Calculated properties

When AgBa$_2$O$_3$ (Immm, no. 71) is calculated with r2SCAN+rVV10, the largest atomic moment is 0.13 μB, the magnetisation is 0.00 T and the lead of parallel spins over the best other order is -8 meV per magnetic atom.